Computed values

ThTe$_2$I$_2$ in C2/m, two-dimensional (2D) nanosheet, 1L
functional: rVV10
electron affinity: 4.24 eV

CdSe2O5 in C2/c, (001) surface, 13.1 Å film
functional: DFT (PBEsol)
electron affinity: 3.51 eV